Compound, Symmetry, System, Functional, Remark, Result
Ge3 Nb1 O8, P-4m2, -, DFT-PBE, doubtful, N(E) within ~0.4 eV of EF 0.206 states/eV per atom
Pt2 Se4 Ta1 Te2, C2/m, -, DFT-PBEsol, -, mean atomic volume 23.4 Å3/atom
ordered Sb2Se2.5S0.5, -, "two-dimensional crystal, -0.8% uniaxial strain in its plane, at right angles to a shortest lattice vector", DFT-r2SCAN, -, computed bandgap energy 1.31 eV
Mo3 N2 Ti1, Imm2, "+2% biaxial strain in the (001) plane, other dimensions held", DFT (LDA), -, N(E) within ~0.2 eV of EF 0.405 states/eV per atom; strain-induced change in total energy 21.38 meV/atom; average in-plane stress (tensile positive) 13.90 GPa
Ga3 Ge1 Sb1 Se7, P3m1, -, rev-vdW-DF2, -, formation enthalpy -0.37 eV/atom
MoN (molybdenum mononitride), P63/mmc, -1.6% biaxial strain in the (0001) plane, PET-OMat-S (machine-learned potential), -, strain-induced change in total energy 11.22 meV/atom; average in-plane stress (tensile positive) -11.35 GPa
L10 NiFe, -, +0.5% biaxial strain in the (001) plane, DFT-PBEsol, -, computed bandgap energy 0.00 eV
Al1 Ca1 Hf1 O6 Sr1, F-43m, -, PET-OMat-S (machine-learned potential), -, mean atomic volume 12.4 Å3/atom
Al1 In1 O3, R32, -, DFT-PBE, doubtful, hole effective mass (harmonic mean over directions) 1.843 m_e
Ge7 Si4 Sn1, P3m1, -, PET-MAD-S 1.6 (machine-learned potential), -, modulus of rigidity (Hill average) 41.39 GPa; polycrystalline Young's modulus (Hill) 103.3 GPa; elastic stiffness coefficient c11 126.0 GPa; elastic stiffness coefficient c12 45.14 GPa; elastic stiffness coefficient c13 29.37 GPa; elastic stiffness coefficient c33 156.7 GPa
Fe1 K2 O7 V2, P-421m, -, PBE+U, -, mean atomic volume 18.0 Å3/atom
In2Cu3Sn2, C2/m, -, LDA (VWN), -, computed bandgap energy 0.00 eV
ordered In0.5Ga0.5Se, P4/mmm, -, DFT-r2SCAN, -, formation enthalpy -0.46 eV/atom
InAl3C3, P-6m2, -, DFT (LDA), -, computed bandgap energy 0.00 eV
C3 Ge3 Si4 Ta2, P3m1, -, optB88-vdW, -, N(E) within ~0.4 eV of EF 0.334 states/eV per atom
ordered CoS0.5Se0.5, P4mm, on the lattice of Fe2SSe, DFT (LDA), -, computed bandgap energy 0.00 eV
InAlN2, P3m1, -, PET-OMAD-S (machine-learned potential), -, "elastic stiffness coefficient c44 59.94 GPa; Hill-averaged Poisson ratio 0.305; Vickers hardness HV from an empirical formula 10.79 GPa; polycrystalline longitudinal elastic wave velocity vl 6.830 km s⁻¹; speed of sound (shear waves, polycrystal) 3.619 km s⁻¹; Debye temperature (elastic) 513.2 K"
LaLuAl2O6, P4/mmm, -, DFT (LDA), -, me* 0.49 m_e
CuNi3, Pm-3m, -, DFT-PBEsol, -, lattice parameter a 3.486 Å; crystallographic density Dx 9.395 g cm⁻³; mean distance to the closest neighbouring atom 2.465 Å; smallest first-neighbour distance of nickel 2.465 Å; longest Ni–neighbour distance in the first coordination sphere 2.465 Å
ordered Ge0.25Si0.75O2, P321, P321 order with 50% unlike pairs, DFT-PBE, -, mean atomic volume 16.7 Å3/atom
O5 Ti1 W1, Pm, at 7.5 GPa, PET-OMat-S (machine-learned potential), -, mean atomic volume 11.8 Å3/atom
Cs1 F4 Lu1, R-3m, -, DFT-PBEsol, -, "elastic stiffness coefficient c44 29.17 GPa; Hill-averaged Poisson ratio 0.302; polycrystalline longitudinal elastic wave velocity vl 3.915 km s⁻¹; speed of sound (shear waves, polycrystal) 2.085 km s⁻¹; Debye temperature (elastic) 269.4 K"
Sb3 Sc1 Se4 Te2, R3m, +0.5% biaxial strain in the (0001) plane, DFT (LDA), -, computed bandgap energy 0.47 eV
Al1 N1 Sn3, Pm-3m, -, PET-OMat-S (machine-learned potential), without LO-TO splitting, highest-frequency Γ mode without LO–TO splitting 107 1/cm